Relaxed structures from a DFT study of SiCl2 adsorbed on Si-terminated HfSi(210) (axes b < c < a)

They can include metastable forms and reference structures, such as a clean host or a free molecule. Learned potentials proposed many of the starting structures, and made any amorphous part.

A slab (Cl2Hf24Si25), relaxed in rev-vdW-DF2 with the first 20 atoms held:
51
Lattice="11.48 0 0 -4.7718 9.3161 0 0 0 22.5" pbc="T T F"
Si 0.788 1.233 6
Si 4.815 4.577 6
Si -1.598 5.891 6
Si 2.429 9.235 6
Hf 9.566 1.217 6.156
Hf 3.223 2.393 6.156
Hf 7.18 5.875 6.156
Hf 0.837 7.051 6.156
Hf 6.514 2.595 6.669
Hf 0.172 3.771 6.669
Hf 4.129 7.253 6.669
Hf -2.214 8.428 6.669
Si 4.923 0.411 6.825
Si 8.95 3.754 6.825
Si 2.537 5.069 6.825
Si 6.564 8.412 6.825
Si 2.329 3.303 8.543
Si 7.395 4.618 8.543
Si -0.057 7.961 8.543
Si 5.009 9.276 8.543
Hf 0.738 1.112 8.755
Hf 4.692 4.608 8.765
Hf -1.651 5.774 8.75
Hf 2.307 9.283 8.761
Hf 4.034 1.347 9.248
Hf 9.174 2.487 9.241
Hf 1.633 5.989 9.203
Hf 6.793 7.135 9.242
Si 0.067 3.762 9.339
Si -2.315 8.424 9.346
Si 6.455 2.527 9.412
Si 4.073 7.169 9.395
Hf 2.242 3.364 11.176
Hf 7.363 4.554 11.196
Hf -0.163 8.011 11.173
Si 2.52 7.965 11.214
Hf 4.99 9.201 11.197
Si -0.143 2.106 11.326
Si -2.529 6.75 11.332
Si 4.954 3.341 11.387
Hf 1.588 0.101 11.626
Hf -0.806 4.757 11.61
Hf 6.752 1.207 11.792
Hf 4.341 5.936 11.775
Si 9.047 2.595 12.017
Si 1.552 5.882 11.997
Si 6.695 7.199 12.039
Si 3.961 1.22 12.059
Si 4.093 8.709 13.548
Cl 6.932 0.312 14.296
Cl 3.891 6.598 14.338

A slab (Cl2Hf24Si25), relaxed in rev-vdW-DF2 with the first 20 atoms held:
51
Lattice="11.48 0 0 -4.7718 9.3161 0 0 0 22.5" pbc="T T F"
Si 0.788 1.233 6
Si 4.815 4.577 6
Si -1.598 5.891 6
Si 2.429 9.235 6
Hf 9.566 1.217 6.156
Hf 3.223 2.393 6.156
Hf 7.18 5.875 6.156
Hf 0.837 7.051 6.156
Hf 6.514 2.595 6.669
Hf 0.172 3.771 6.669
Hf 4.129 7.253 6.669
Hf -2.214 8.428 6.669
Si 4.923 0.411 6.825
Si 8.95 3.754 6.825
Si 2.537 5.069 6.825
Si 6.564 8.412 6.825
Si 2.329 3.303 8.543
Si 7.395 4.618 8.543
Si -0.057 7.961 8.543
Si 5.009 9.276 8.543
Hf 4.69 4.611 8.749
Hf 0.741 1.103 8.765
Hf -1.639 5.76 8.752
Hf 2.297 9.27 8.759
Hf 4.026 1.352 9.231
Hf 9.181 2.486 9.248
Hf 6.798 7.146 9.241
Hf 1.635 5.995 9.257
Si 6.456 2.522 9.361
Si 0.077 3.755 9.384
Si 4.067 7.179 9.35
Si -2.301 8.417 9.354
Hf 2.259 3.287 11.172
Hf 7.389 4.521 11.182
Hf -0.148 8.018 11.214
Hf 5.002 9.175 11.187
Si 4.967 3.316 11.335
Si -2.527 6.721 11.284
Si 2.594 7.965 11.324
Si -0.145 2.068 11.356
Hf 1.603 0.09 11.637
Hf 6.745 1.228 11.636
Hf 4.419 5.903 11.613
Hf -0.789 4.731 11.773
Si 1.739 5.768 12.032
Si 3.993 1.217 12.055
Si 9.036 2.517 12.056
Si 6.699 7.198 12.066
Si 0.314 7.08 13.596
Cl -0.9 5.276 14.312
Cl 1.474 7.362 15.317

A slab (Cl2Hf24Si25), relaxed in rev-vdW-DF2 with the first 20 atoms held:
51
Lattice="11.48 0 0 -4.7718 9.3161 0 0 0 22.5" pbc="T T F"
Si 0.788 1.233 6
Si 4.815 4.577 6
Si -1.598 5.891 6
Si 2.429 9.235 6
Hf 9.566 1.217 6.156
Hf 3.223 2.393 6.156
Hf 7.18 5.875 6.156
Hf 0.837 7.051 6.156
Hf 6.514 2.595 6.669
Hf 0.172 3.771 6.669
Hf 4.129 7.253 6.669
Hf -2.214 8.428 6.669
Si 4.923 0.411 6.825
Si 8.95 3.754 6.825
Si 2.537 5.069 6.825
Si 6.564 8.412 6.825
Si 2.329 3.303 8.543
Si 7.395 4.618 8.543
Si -0.057 7.961 8.543
Si 5.009 9.276 8.543
Hf 2.296 9.279 8.747
Hf 0.739 1.109 8.764
Hf 4.686 4.616 8.758
Hf -1.647 5.767 8.756
Hf 4.037 1.337 9.241
Hf 1.645 5.996 9.232
Hf 9.174 2.482 9.251
Si 0.074 3.76 9.345
Hf 6.787 7.144 9.251
Si 6.457 2.525 9.392
Si 4.062 7.189 9.353
Si -2.317 8.419 9.356
Hf 2.231 3.378 11.171
Hf 7.38 4.535 11.192
Hf -0.162 7.982 11.211
Hf 4.994 9.191 11.188
Si -0.139 2.082 11.347
Si 4.973 3.364 11.339
Si -2.551 6.728 11.34
Si 2.571 7.977 11.287
Hf 1.578 0.075 11.65
Hf -0.786 4.748 11.629
Hf 4.347 5.915 11.629
Hf 6.742 1.244 11.775
Si 3.905 1.316 11.976
Si 1.62 5.853 12.045
Si 9.062 2.557 12.055
Si 6.653 7.195 12.073
Si -0.098 8.998 13.582
Cl 6.563 0.751 14.332
Cl -1.294 9.288 15.288

A slab (Cl2Hf24Si25), relaxed in rev-vdW-DF2 with the first 20 atoms held:
51
Lattice="11.48 0 0 -4.7718 9.3161 0 0 0 22.5" pbc="T T F"
Si 0.788 1.233 6
Si 4.815 4.577 6
Si -1.598 5.891 6
Si 2.429 9.235 6
Hf 9.566 1.217 6.156
Hf 3.223 2.393 6.156
Hf 7.18 5.875 6.156
Hf 0.837 7.051 6.156
Hf 6.514 2.595 6.669
Hf 0.172 3.771 6.669
Hf 4.129 7.253 6.669
Hf -2.214 8.428 6.669
Si 4.923 0.411 6.825
Si 8.95 3.754 6.825
Si 2.537 5.069 6.825
Si 6.564 8.412 6.825
Si 2.329 3.303 8.543
Si 7.395 4.618 8.543
Si -0.057 7.961 8.543
Si 5.009 9.276 8.543
Hf 0.738 1.109 8.756
Hf 4.686 4.601 8.76
Hf -1.647 5.764 8.752
Hf 2.3 9.281 8.752
Hf 4.033 1.347 9.241
Hf 9.175 2.481 9.24
Hf 1.647 6.003 9.215
Hf 6.798 7.142 9.249
Si 0.077 3.757 9.337
Si 6.457 2.531 9.397
Si 4.093 7.163 9.364
Si -2.309 8.425 9.351
Hf 2.238 3.323 11.169
Hf 7.371 4.546 11.199
Hf -0.128 8.001 11.248
Si 2.587 7.987 11.164
Hf 4.999 9.197 11.175
Si -0.146 2.079 11.338
Si -2.53 6.745 11.341
Si 4.951 3.352 11.384
Hf 1.595 0.093 11.628
Hf -0.823 4.73 11.601
Hf 6.758 1.221 11.764
Hf 4.303 5.964 11.787
Si 1.565 5.786 11.941
Si 3.952 1.238 12.036
Si 9.065 2.561 12.042
Si 6.675 7.208 12.058
Si 1.406 8.074 13.566
Cl 3.472 7.097 14.199
Cl 6.907 0.835 14.305

A slab (Cl2Hf24Si25), relaxed in rev-vdW-DF2 with the first 20 atoms held:
51
Lattice="11.48 0 0 -4.7718 9.3161 0 0 0 22.5" pbc="T T F"
Si 0.788 1.233 6
Si 4.815 4.577 6
Si -1.598 5.891 6
Si 2.429 9.235 6
Hf 9.566 1.217 6.156
Hf 3.223 2.393 6.156
Hf 7.18 5.875 6.156
Hf 0.837 7.051 6.156
Hf 6.514 2.595 6.669
Hf 0.172 3.771 6.669
Hf 4.129 7.253 6.669
Hf -2.214 8.428 6.669
Si 4.923 0.411 6.825
Si 8.95 3.754 6.825
Si 2.537 5.069 6.825
Si 6.564 8.412 6.825
Si 2.329 3.303 8.543
Si 7.395 4.618 8.543
Si -0.057 7.961 8.543
Si 5.009 9.276 8.543
Hf 2.298 9.278 8.743
Hf 0.738 1.109 8.759
Hf 4.688 4.606 8.755
Hf -1.645 5.763 8.763
Hf 4.03 1.348 9.231
Hf 6.795 7.144 9.249
Hf 9.174 2.484 9.252
Hf 1.647 5.997 9.262
Si 4.075 7.179 9.341
Si -2.317 8.423 9.349
Si 6.46 2.517 9.402
Si 0.078 3.76 9.356
Hf 2.247 3.328 11.179
Hf 7.377 4.526 11.196
Hf -0.171 7.999 11.196
Si 2.587 7.951 11.223
Hf 4.996 9.181 11.185
Si -0.148 2.075 11.341
Si -2.544 6.72 11.339
Si 4.968 3.314 11.352
Hf 1.588 0.085 11.637
Hf -0.788 4.74 11.64
Hf 4.372 5.899 11.616
Hf 6.751 1.198 11.78
Si 3.959 1.232 12.021
Si 9.053 2.55 12.066
Si 1.668 5.829 12.091
Si 6.663 7.195 12.071
Si 0.662 7.895 13.601
Cl 6.776 0.295 14.283
Cl 0.552 6.917 15.448
